HSE06 hybrid DFT predicts that MnCoPtNi (Pmmm) has a longitudinal acoustic velocity (polycrystalline average) of 4.624 km/s, a shear sound speed (polycrystalline) of 2.474 km/s and an elastic Debye temperature θ_D of 344.1 K. DFT (PBEsol) predicts that Mn2PtB2 (Cmmm) (remark: doubtful: it relaxed to a cell whose proportions differ from the given one's by over 8%) has a longitudinal acoustic velocity (polycrystalline average) of 5.870 km/s, a shear sound speed (polycrystalline) of 2.973 km/s and an elastic Debye temperature θ_D of 466.2 K.